Computed values

Within r²SCAN, NiPd3Ge3As in Pm is found to have a density of 8.88 g/cm3, an E_compound − E_competing phases of 57 meV per atom, an E_coh per atom of 4.27 eV per atom and a density of states at the Fermi energy of 0.32 per eV per atom. Mg5Zn3O8 in P4/mmm was studied in r²SCAN, where its density equals 4.89 g/cm3 and its E_coh per atom equals 4.67 eV per atom. Within r²SCAN, tungsten molybdenum gallium silicide (W2MoGaSi5) in C2, #5 is found to have a density of 9.13 g/cm3, an E_compound − E_competing phases of 42 meV per atom, an E_coh per atom of 5.59 eV per atom and a density of states at the Fermi energy of 0.26 per eV per atom. CoMnSiO4 in Pnma, #62 was studied in r2SCAN+U, where its density equals 4.38 g/cm3 and its E_compound − E_competing phases equals -19 meV per atom.